{"compound": "single Ti atom on freestanding pristine monolayer GaS", "method": "r2SCAN+rVV10", "remark": "this method missed its lab check; the highest hop lies on one face, not in the crossing", "transition-state energy relative to the isolated atom, for passage through the sheet [eV]": -1.18, "energy of the penetration transition state referenced to bulk Ti [eV]": 3.70}
{"compound": "single Mo atom on suspended h-BN monolayer with a tetravacancy centred on one N whose 6 edge atoms are substituted by O", "method": "r2SCAN+rVV10", "remark": "this method missed its lab check; the top is a crossing of two electronic states", "transition-state energy relative to the isolated atom, for passage through the sheet [eV]": 0.71, "energy of the penetration transition state referenced to bulk Mo [eV]": 6.70, "ΔETS for passing through the sheet (ref. adatom on pristine sheet) [eV]": 0.96}
{"compound": "isolated Rh atom on substrate-free 1H-MoSe2 single layer with a through-thickness Se divacancy, one Se atom missing from each face at the same lateral site", "method": "HSE06+rVV10 on r2SCAN+rVV10 geometries", "remark": "the same calculation in r2SCAN+rVV10 missed its lab check; the saddle is unconfirmed", "transition-state energy relative to the isolated atom, for passage through the sheet [eV]": -2.89, "ΔETS for passing through the sheet (ref. adatom on pristine sheet) [eV]": -0.47}
{"compound": "free-standing h-BN monolayer with one B vacancy and one C atom on its surface", "method": "HSE06-D3(BJ) on r2SCAN+rVV10 geometries", "remark": "r2SCAN+rVV10 missed the one such barrier measured; partly strain, at r2SCAN+rVV10's lattice constant", "energy of the penetration transition state with respect to the isolated atom [eV]": -13.77}
{"compound": "single Re atom on freestanding pristine monolayer 1T-PtSe2", "method": "rev-vdW-DF2 on r2SCAN+rVV10 geometries", "remark": "the same calculation in r2SCAN+rVV10 missed its lab check; may not be converged; a second code binds it more weakly", "transition-state energy relative to the isolated atom, for passage through the sheet [eV]": -3.64}
{"compound": "one H atom on free-standing monolayer h-BN with a divacancy", "method": "r2SCAN+rVV10", "remark": "r2SCAN+rVV10 missed the one such barrier measured", "energy of the penetration transition state with respect to the isolated atom [eV]": -5.02, "energy relative to ½ H2 (at the transition state for passing through) [eV]": -2.69, "energy relative to an adatom on the pristine sheet (at the transition state for passing through) [eV]": -4.94}
{"compound": "one V atom on free-standing pristine monolayer 1H-WSe2", "method": "rev-vdW-DF2 on r2SCAN+rVV10 geometries", "remark": "the same calculation in r2SCAN+rVV10 missed its lab check; the top is a crossing of two electronic states", "transition-state energy relative to the isolated atom, for passage through the sheet [eV]": -0.67}
{"compound": "one Ru atom on free-standing pristine graphene, at 2% biaxial tension", "method": "HSE06+rVV10 on r2SCAN+rVV10 geometries", "remark": "the same calculation in r2SCAN+rVV10 missed its lab check; the saddle is unconfirmed", "transition-state energy relative to the isolated atom, for passage through the sheet [eV]": 6.62}
{"compound": "free-standing monolayer 1H-MoS2 at 2% biaxial tension with two S vacancies, one in each face and as close as possible, plus one adsorbed Ni atom", "method": "r2SCAN+rVV10", "remark": "this method missed its lab check; the top is a crossing of two electronic states", "transition-state energy relative to the isolated atom, for passage through the sheet [eV]": -2.91, "energy of the penetration transition state referenced to bulk Ni [eV]": 1.94, "ΔETS for passing through the sheet (ref. adatom on pristine sheet) [eV]": 0.45}
{"compound": "Ti single atom on pristine 1H-phase WS2 monolayer, free-standing", "method": "r2SCAN+rVV10", "remark": "this method missed its lab check", "transition-state energy relative to the isolated atom, for passage through the sheet [eV]": 1.08, "energy of the penetration transition state referenced to bulk Ti [eV]": 5.96}
{"compound": "single Pd atom on freestanding monolayer 1H-MoS2 with a top-and-bottom S pair both substituted by O", "method": "RPBE on r2SCAN+rVV10 geometries", "remark": "the same calculation in r2SCAN+rVV10 missed its lab check", "transition-state energy relative to the isolated atom, for passage through the sheet [eV]": 4.13, "ΔETS for passing through the sheet (ref. adatom on pristine sheet) [eV]": 5.66}
{"compound": "one Hf atom on free-standing monolayer h-BN with a six-atom hole (one ring) whose 6 rim atoms each carry one H", "method": "r2SCAN+rVV10", "remark": "this method missed its lab check", "transition-state energy relative to the isolated atom, for passage through the sheet [eV]": -0.90, "energy of the penetration transition state referenced to bulk Hf [eV]": 5.79, "ΔETS for passing through the sheet (ref. adatom on pristine sheet) [eV]": -0.03}